We ran rev-vdW-DF2 on CH2C on Mo(321) and found that its shortest bond from adsorbate C to surface Mo is 2.06 Å, its shortest bond from adsorbate H to surface Mo is 2.16 Å, its C-C bond length within the adsorbate is 1.46 Å and its longest C-H bond length within the adsorbate is 1.14 Å. We ran rev-vdW-DF2 on CH2NH on β-Mo2N(001) with both Mo and N atoms in the terminating layer and found that its shortest bond from adsorbate C to surface Mo is 2.25 Å, its shortest bond from adsorbate H to surface Mo is 2.11 Å, its shortest bond from adsorbate N to surface Mo is 2.18 Å, its longest C-H bond length within the adsorbate is 1.16 Å, its C-N bond length within the adsorbate is 1.44 Å and its N-H bond length within the adsorbate is 1.03 Å.